1. AlClF2(a) → AlClF(a) + F(a) on the Al-terminated (110) face of Al3Ta: rev-vdW-DF2 (remark: this method missed its lab check; the top lies below the separated reactants or products) activation energy from the adsorbed reactant 0.75 eV, TS energy vs. gas-phase reactant -1.69 eV
2. gaseous CBr, name: bromomethylidyne radical: PBE0-D3(BJ)//ωB97X-D3(BJ) adiabatic ionisation energy 8.92 eV
3. CF2 on hydroxylated monoclinic HfO2(001) with 7.6 bridging OH per nm², intact molecule, surface coverage 0.95 nm^-2: rev-vdW-DF2//r2SCAN+rVV10 (remark: not checked against measurements; at best metastable, as a reacted form is lower in r2SCAN+rVV10) Ead (negative values indicate attraction to the surface) -1.31 eV
4. NH2/NH-terminated amorphous Si3N4 (4.3 NH2/nm², 4.3 NH/nm²), tricarbonyl(trimethylenemethane)ruthenium adsorbed on a full inhibitor layer of pivalic acid (bound by tBuCOOH + NH2* → C5H9O2* + NH3; 3.4 per nm²), less one molecule per cell,, slab cell with a surface area of 1.16 nm²: transition-state theory on HSE06-D3(BJ)//r2SCAN+rVV10 (remark: not checked against measurements; one patch of a glass that a learned potential made; the slab has a lower form; with estimated vibrations) Arrhenius activation energy of molecular desorption at 250 °C 0.61 eV, log10 k_des (k_des in s⁻¹) for desorption of the intact molecule at 150 °C 10.3, log10 k_des (k_des in s⁻¹) for desorption of the intact molecule at 250 °C 11.7, log10 k_des (k_des in s⁻¹) for desorption of the intact molecule at 350 °C 12.6